DFT results

Within HSE06, tetragonal (P42/nmc) ZrO2 with Lu on 6.25% of the cation sites and compensating vacancies on 1.56% of the O sites (stress-free, one quasi-random Zr30Lu2O63 cell) (remark: the same calculation in r2SCAN+rVV10 missed its lab check) is found to have an average clamped static dielectric constant of 43.4, a smallest eigenvalue of the static εr tensor at zero strain change of 20.5, an intermediate principal value of the clamped static dielectric tensor of 53.7 and a largest eigenvalue of the static dielectric tensor at fixed strain of 55.9.